Computed values

[DFT (r2SCAN)] Hf1 O1 Ti1 Zr2 (P4/mmm, No. 123): nearest-neighbour Ti–O distance = 2.06 Å, nearest-neighbour Zr–O distance = 2.30 Å, nearest-neighbour Hf–Zr distance = 3.08 Å
[DFT (r2SCAN)] Cd3 Li1 O4 Rb1 (Cm, No. 8): nearest-neighbour Li–O distance = 1.95 Å, nearest-neighbour Cd–O distance = 2.14 Å, nearest-neighbour Rb–O distance = 2.90 Å
[r2SCAN+U] Ag2 Cu1 O12 P4 (C2/c, No. 15): nearest-neighbour P–O distance = 1.48 Å, nearest-neighbour Cu–O distance = 1.94 Å, nearest-neighbour Ag–O distance = 2.30 Å
[DFT (r2SCAN)] Cr5 Pd1 Rh6 (Immm, No. 71): nearest-neighbour Cr–Rh distance = 2.63 Å, nearest-neighbour Rh–Pd distance = 2.70 Å
[DFT (r2SCAN)] Cr5 Li1 Se8 (Cm, No. 8): nearest-neighbour Cr–Se distance = 2.47 Å, nearest-neighbour Li–Se distance = 2.67 Å
[r2SCAN+rVV10] Au1 P5 Sr8 (I4̄, No. 82): nearest-neighbour Sr–P distance = 3.00 Å, nearest-neighbour Sr–Au distance = 3.21 Å
[DFT (r2SCAN)] Ge2 O7 Tl6 (P3̄, No. 147): nearest-neighbour Ge–O distance = 1.74 Å, nearest-neighbour Tl–O distance = 2.42 Å
[r2SCAN+U] B1 Mn1 O4 Sr1 (Pnma, No. 62): nearest-neighbour B–O distance = 1.38 Å, nearest-neighbour Mn–O distance = 1.86 Å, nearest-neighbour Sr–O distance = 2.45 Å
[DFT (r2SCAN)] Ge1 Pt6 Zn5 (Immm, No. 71): nearest-neighbour Pt–Ge distance = 2.58 Å, nearest-neighbour Pt–Zn distance = 2.59 Å
[DFT (r2SCAN)] Fe3C (R-3c): nearest-neighbour Fe–C distance = 1.93 Å
[DFT (r2SCAN)] N1 Zn1 Zr3 (Cmcm, No. 63): nearest-neighbour Zr–N distance = 2.26 Å, nearest-neighbour Zr–Zn distance = 2.79 Å
[DFT (r2SCAN)] Ge1 O6 Pr2 Zn1 (R3̄, No. 148): nearest-neighbour Ge–O distance = 1.89 Å, nearest-neighbour Zn–O distance = 2.07 Å, nearest-neighbour Pr–O distance = 2.39 Å
[DFT (r2SCAN)] P1 Sc6 Sn2 (P6̄2m, No. 189): nearest-neighbour Sc–P distance = 2.69 Å, nearest-neighbour Sc–Sn distance = 2.96 Å
[r2SCAN+rVV10] Ag3 Ge1 Rb1 S4 (P2₁/m, No. 11): nearest-neighbour Ge–S distance = 2.18 Å, nearest-neighbour Ag–S distance = 2.38 Å, nearest-neighbour Rb–S distance = 3.34 Å
[r2SCAN+rVV10] Cl4 Hg1 Na1 Tl1 (P2₁/m, No. 11): nearest-neighbour Hg–Cl distance = 2.47 Å, nearest-neighbour Na–Cl distance = 2.75 Å, nearest-neighbour Tl–Cl distance = 3.02 Å
[DFT (r2SCAN)] Ca2 Cu3 Ga4 Si1 (P4̄m2, No. 115): nearest-neighbour Cu–Ga distance = 2.41 Å, nearest-neighbour Ga–Si distance = 2.51 Å, nearest-neighbour Ca–Cu distance = 3.09 Å
[DFT (r2SCAN)] Ca1 La4 Y15 (P4/mmm, No. 123): first-neighbor distance r(Y–Y) = 3.62 Å, nearest-neighbour La–Y distance = 3.65 Å, nearest-neighbour Ca–Y distance = 3.66 Å
[r2SCAN+rVV10] Ba1 Rb1 Sb1 Se4 (P2₁/m, No. 11): nearest-neighbour Sb–Se distance = 2.46 Å, nearest-neighbour Ba–Se distance = 3.30 Å, nearest-neighbour Rb–Se distance = 3.47 Å
[DFT (r2SCAN)] Ac1 H8 K1 Zn2 (P3̄, No. 147): nearest-neighbour Zn–H distance = 1.60 Å, nearest-neighbour Ac–H distance = 2.56 Å, nearest-neighbour K–H distance = 2.61 Å
[r2SCAN+U+rVV10] KZnVCl6 (C2/c): nearest-neighbour V–Cl distance = 2.37 Å, nearest-neighbour Zn–Cl distance = 2.43 Å, nearest-neighbour K–Cl distance = 3.07 Å
[DFT (r2SCAN)] Tl2BaIrO6 (Pmn21): nearest-neighbour Ir–O distance = 1.94 Å, nearest-neighbour Tl–O distance = 2.31 Å, nearest-neighbour Ba–O distance = 2.51 Å
[DFT (r2SCAN)] As4 Rh1 (P2₁/c, No. 14): first-neighbor distance r(As–As) = 2.44 Å, nearest-neighbour Rh–As distance = 2.50 Å
[DFT (r2SCAN)] Sb2 Si1 Ti4 V1 (I4/mcm, No. 140): first-neighbor distance r(Si–Si) = 2.53 Å, first-neighbor distance r(V–V) = 2.53 Å, nearest-neighbour Ti–Si distance = 2.63 Å, nearest-neighbour V–Sb distance = 2.68 Å
[r2SCAN+U] Ni₃TeO₆ (nickel orthotellurate) (R3̄, No. 148): nearest-neighbour Te–O distance = 1.93 Å, nearest-neighbour Ni–O distance = 2.02 Å
[DFT (r2SCAN)] Ni5 Sn1 Zn2 (I4/mmm, No. 139): nearest-neighbour Ni–Zn distance = 2.46 Å, first-neighbor distance r(Ni–Ni) = 2.59 Å, nearest-neighbour Ni–Sn distance = 2.59 Å
[DFT (r2SCAN)] Ca6 Ga5 (Immm, No. 71): nearest-neighbour Ca–Ga distance = 3.13 Å
[DFT (r2SCAN)] Ag1 Ca1 La1 Si3 (Fmmm, No. 69): first-neighbor distance r(Si–Si) = 2.36 Å, nearest-neighbour Ag–Si distance = 2.44 Å, nearest-neighbour La–Si distance = 3.18 Å, nearest-neighbour Ca–Ag distance = 3.24 Å
[DFT (r2SCAN)] Mn1 N6 Np3 (Cmc2₁, No. 36): nearest-neighbour Mn–N distance = 1.76 Å, nearest-neighbour Np–N distance = 2.21 Å
[DFT (r2SCAN)] LaPd3Ge (Cmcm): nearest-neighbour Pd–Ge distance = 2.43 Å, nearest-neighbour La–Pd distance = 3.01 Å
[r2SCAN+rVV10] Br6 H2 Np1 (Pnnm, No. 58): nearest-neighbour H–Br distance = 1.71 Å, nearest-neighbour Np–Br distance = 2.65 Å
[DFT (r2SCAN)] Au1 Ca1 Sn1 Y1 (F4̄3m, No. 216): nearest-neighbour Ca–Au distance = 3.21 Å, nearest-neighbour Ca–Sn distance = 3.21 Å, nearest-neighbour Y–Au distance = 3.21 Å
[DFT (r2SCAN)] Cd2 Cl1 P3 (C2/c, No. 15): first-neighbor distance r(P–P) = 2.19 Å, nearest-neighbour Cd–P distance = 2.54 Å, nearest-neighbour Cd–Cl distance = 2.72 Å